Simulation summary

Within r²SCAN+rVV10 on rev-vdW-DF2 geometries, an ordered monolayer of the thiol C7H8S (R-SH → RS* + H*, R = benzyl, H* on a surface anion) on bare (-111)-oriented monoclinic HfO₂ surface (remark: this kind of calculation missed its lab check; at one density or more, protons moved, so the layer isn't quite the equation's product) is found to have a surface density that minimises the energy per molecule, of the two values 2.29 and 4.58 of 2.29 molecules/nm².
Within BEEF-vdW on rev-vdW-DF2 geometries, an ordered monolayer of the carboxylic acid C3H6O2 (R-COOH → RCOO* + H*, R = ethyl, H* on a surface anion) on bare (0001) surface of α-Al₂O₃ (remark: this kind of calculation missed its lab check; at one density or more, a surface atom has sunk, which raises the work function, and another form may be as low) is found to have a surface density that minimises the energy per adsorbed molecule (2.56, 3.41 and 5.11 compared) of 2.56 molecules/nm².